{"formula": "3R-GaSe", "xc": "the Wannier-Mott model (on r²SCAN's masses and permittivity)", "remark": "by the Wannier-Mott model", "theoretical binding energy of the exciton that the optical gap counts [eV]": 0.02}
{"formula": "Ti11CrAl6N6", "sg": "P31m", "case": "double counting: fixed, bands: r2scan, kelvin: 600", "xc": "r²SCAN+DMFT at 600 K with a fixed double counting, paramagnetic", "paramagnet's gap by DMFT [eV]": 0.0, "mass enhancement by DMFT": 1.28, "electronic heat capacity coefficient γ by DMFT, per formula unit [mJ/(mol K²)]": 35.5, "paramagnet's largest lasting local moment along one axis by DMFT [μB]": 0.84, "largest instantaneous local moment along one axis by DMFT [μB]": 2.21}